Calculated properties

compound; symmetry; system; theory; remark; result
rhombohedral Sr3ZnN; R-3m; -; r2SCAN+rVV10; -; density of states within about 0.4 eV of the Fermi level 0.707 states/eV per atom
monoclinic Co2Ni2IrAl5; C2/m; -; WC; -; density of states within about 0.4 eV of the Fermi level 0.486 states/eV per atom
hexagonal BaCuBi; P-6m2; neutral vacant bismuth site (Va_Bi), periodic cell with 24 atoms; mBEEF; -; density of states within about 0.4 eV of the Fermi level 0.429 states/eV per atom
tetragonal Fe3Al4; I4/mmm; substitutional chromium on the iron site (Cr_Fe) (9-fold site), 1/15 substitution; r2SCAN; doubtful; "density of states within about 0.4 eV of the Fermi level 0.370 states/eV per atom; spin polarisation near the Fermi level 3.76 %; net spin moment of the cell 15.45 μB; largest spin moment on one atom 2.412 μB"
Hf3Sn2Se5Te5; P1; neutral Se vacancy (site 5 of 5), 30-atom cell; HSE06+D3(BJ); -; density of states within about 0.4 eV of the Fermi level 0.237 states/eV per atom
cubic V3Fe; Pm-3n; -; vdW-DF3-opt1; -; density of states within about 0.4 eV of the Fermi level 0.870 states/eV per atom
rhombohedral Rh4SiP; R-3m; substitutional carbon on the phosphorus site (C_P), 1/4 substitution; PBEsol; -; density of states within about 0.4 eV of the Fermi level 0.532 states/eV per atom
tetragonal ZrRuAu2; P4/mmm; neutral vacant ruthenium site (Va_Ru), periodic cell with 32 atoms; r2SCAN; doubtful; density of states within about 0.4 eV of the Fermi level 0.415 states/eV per atom
cubic Pd2AgSn; Fm-3m; -; r2SCAN; -; density of states within about 0.4 eV of the Fermi level 0.371 states/eV per atom
tetragonal WTiO4; I-4m2; -; LDA; -; density of states within about 0.4 eV of the Fermi level 0.330 states/eV per atom
Pt3SeTe5; P31m; neutral Te-on-Pt antisite, 27-atom cell; SOGGA; doubtful: it relaxed to a cell whose proportions differ from the given one's by over 8%; density of states within about 0.4 eV of the Fermi level 0.419 states/eV per atom
tetragonal Ru4Al3B2; P4/mmm; -; PBEsol; -; density of states within about 0.4 eV of the Fermi level 0.292 states/eV per atom
tetragonal In10Sn4Bi; I4/m; -; optB88-vdW; -; density of states within about 0.4 eV of the Fermi level 0.431 states/eV per atom
trigonal NbW3S6Te2; P3m1; substitutional iodine on the sulfur site (I_S) (site 2 of 6), 1/18 substitution; SCAN+rVV10; -; density of states within about 0.4 eV of the Fermi level 0.217 states/eV per atom
MgPtAl; Pnma; -; LDA; -; density of states within about 0.4 eV of the Fermi level 0.345 states/eV per atom
hexagonal LaRh2Zn3; P6/mmm; neutral lanthanum antisite on the rhodium site (La_Rh), periodic cell with 36 atoms; HSEsol; -; density of states within about 0.4 eV of the Fermi level 0.419 states/eV per atom
CsCl-type VRu; -; -; PBEsol; -; density of states within about 0.4 eV of the Fermi level 1.627 states/eV per atom
trigonal Pt5SSe8Te; P3m1; neutral sulfur antisite on the platinum site (S_Pt) (site 1 of 5), periodic cell with 45 atoms; GFN1-xTB (tight binding); -; density of states within about 0.4 eV of the Fermi level 0.288 states/eV per atom
orthorhombic V7Al; Cmmm; neutral vacant aluminum site (Va_Al), periodic cell with 32 atoms; HSE06; -; density of states within about 0.4 eV of the Fermi level 0.837 states/eV per atom
Mg2LaCd3; Amm2; -; r2SCAN; -; density of states within about 0.4 eV of the Fermi level 0.545 states/eV per atom
tetragonal TiNb2Sn; P42/mmc; -; r2SCAN+SOC; doubtful: the average over energy may be far from the value at the Fermi level itself, and can even change the other way; density of states within about 0.4 eV of the Fermi level 1.174 states/eV per atom
tetragonal HfCoAl5; P4/mmm; neutral vacant aluminum site (Va_Al) (11-fold site), periodic cell with 28 atoms; HSE06; -; density of states within about 0.4 eV of the Fermi level 0.264 states/eV per atom
Zr2PbC MAX phase; -; neutral zirconium antisite on the lead site (Zr_Pb), periodic cell with 32 atoms; HSE06; -; density of states within about 0.4 eV of the Fermi level 0.417 states/eV per atom
tetragonal ZrNbGe2Sb2; P4mm; neutral vacant zirconium site (Va_Zr), periodic cell with 24 atoms; PBEsol; -; density of states within about 0.4 eV of the Fermi level 0.365 states/eV per atom
trigonal Hf3Rh2In3; P31m; -; PBEsol; -; density of states within about 0.4 eV of the Fermi level 0.460 states/eV per atom
monoclinic Zr4Ta2C5; C2/m; substitutional nitrogen on the carbon site (N_C) (site 2 of 3), 1/15 substitution; r2SCAN+SOC; -; density of states within about 0.4 eV of the Fermi level 0.276 states/eV per atom
La2InGe; Amm2; -; r2SCAN; -; density of states within about 0.4 eV of the Fermi level 0.804 states/eV per atom
tetragonal Hf2WGa2; P4/mbm; -; rev-vdW-DF2; -; density of states within about 0.4 eV of the Fermi level 0.573 states/eV per atom
rhombohedral Ti2SbS; R3m; -; r2SCAN+SOC; -; density of states within about 0.4 eV of the Fermi level 0.676 states/eV per atom
cubic TaNb5; F-43m; -; PBEsol; -; "density of states within about 0.4 eV of the Fermi level 0.966 states/eV per atom; energy of mixing from Nb and Ta in the Fd-3m structure -17.93 meV/atom"
tetragonal TiNbWAl5; P4/mmm; -; LDA; -; density of states within about 0.4 eV of the Fermi level 0.594 states/eV per atom
monoclinic HfZr5P6; C2/m; substitutional tantalum on the zirconium site (Ta_Zr) (site 3 of 3), 1/15 substitution; AM05; -; density of states within about 0.4 eV of the Fermi level 0.510 states/eV per atom